interstitial H in loosely packed, low-density amorphous InGaZnO₄ (5.24 g/cm³), -1 charge state, H–Zn bond lengths 1.59 Å and 1.71 Å, shortest H···O distance 2.67 Å / r²SCAN (remark: a learned potential made the glass; this method's wavenumbers just missed their lab check) / highest harmonic wavenumber of H 1778 cm-1 / Bader charge of H -0.41 e
interstitial H in amorphous In-Ga oxide (In:Ga = 1:2), charge -1, with H bonded to Ga at 1.54 Å, and 2.56 Å from the nearest O / r²SCAN (remark: a learned potential made the glass; this method's wavenumbers just missed their lab check) / highest harmonic wavenumber of H 2017 cm-1 / Bader charge of H -0.38 e
H at an interstitial site in a-In₂O₃, -1 charge state, H–In bond lengths 1.73 Å and 2.00 Å, shortest H···O distance 2.32 Å / r²SCAN (remark: a learned potential made the glass; this method's wavenumbers just missed their lab check) / highest harmonic wavenumber of H 1869 cm-1 / Bader charge of H -0.41 e
interstitial hydrogen in amorphous indium zinc oxide (In:Zn = 1:1), -1 charge state, H–Zn bond lengths 1.64 Å and 1.65 Å, shortest H···O distance 2.45 Å / r²SCAN (remark: a learned potential made the glass; this method's wavenumbers just missed their lab check) / highest harmonic wavenumber of H 1591 cm-1 / Bader charge of H -0.39 e
H_O (one H on an O site) in amorphous In-Ga-Zn oxide with In:Ga:Zn = 3:2:1, +1 charge state, H–In bond lengths 1.80 Å and 2.36 Å, shortest H···O distance 2.55 Å / r²SCAN (remark: a learned potential made the glass; this method's wavenumbers just missed their lab check) / highest harmonic wavenumber of H 1513 cm-1 / Bader charge of H -0.46 e
interstitial hydrogen in amorphous indium gallium oxide (In:Ga = 1:1), H attached to both Ga (1.71 Å) and In (1.98 Å), 2.35 Å from the closest O, charge state q = -1 / r²SCAN (remark: a learned potential made the glass; this method's wavenumbers just missed their lab check) / highest harmonic wavenumber of H 1533 cm-1 / Bader charge of H -0.46 e
amorphous indium gallium zinc oxide (In:Ga:Zn = 2:1:3 in atomic ratio) with interstitial hydrogen, -1 charge state, H–Zn bond lengths 1.66 Å and 1.69 Å, shortest H···O distance 2.54 Å / r²SCAN (remark: a learned potential made the glass; this method's wavenumbers just missed their lab check) / highest harmonic wavenumber of H 1601 cm-1 / Bader charge of H -0.45 e
one H atom captured by and sitting in an O vacancy of amorphous Ga₂O₃, -1 charge state, H–Ga bond lengths 1.57 Å and 2.07 Å, shortest H···O distance 2.36 Å / r²SCAN (remark: a learned potential made the glass; this method's wavenumbers just missed their lab check) / highest harmonic wavenumber of H 1838 cm-1 / Bader charge of H -0.43 e
V_O+H complex in a-InGaO with In:Ga = 1:5, H attached to both Ga (1.54 Å) and In (2.43 Å), 2.62 Å from the closest O, charge state q = -1 / r²SCAN (remark: a learned potential made the glass; this method's wavenumbers just missed their lab check) / highest harmonic wavenumber of H 2035 cm-1 / Bader charge of H -0.40 e
amorphous indium gallium zinc oxide (In:Ga:Zn = 2:3:1 in atomic ratio) with interstitial hydrogen, H attached to both In (1.80 Å) and Zn (1.85 Å), 2.54 Å from the closest O, charge state q = -1 / r²SCAN (remark: a learned potential made the glass; this method's wavenumbers just missed their lab check) / highest harmonic wavenumber of H 1475 cm-1 / Bader charge of H -0.45 e
amorphous indium gallium zinc oxide (In:Ga:Zn = 2:2:1 in atomic ratio) with interstitial hydrogen, -1 charge state, H coordinated by three In (1.89, 2.04, 2.22 Å) and 2.53 Å from the closest O / r²SCAN (remark: a learned potential made the glass; this method's wavenumbers just missed their lab check) / highest harmonic wavenumber of H 1312 cm-1 / Bader charge of H -0.47 e
H_O (one H on an O site) in amorphous In-Ga-Zn oxide with In:Ga:Zn = 1:1:2, defect charge +1, H lying 2.71 Å from the closest O and bound to Zn at 1.67 and 1.72 Å and to In at 2.36 Å / r²SCAN (remark: a learned potential made the glass; this method's wavenumbers just missed their lab check) / highest harmonic wavenumber of H 1530 cm-1 / Bader charge of H -0.45 e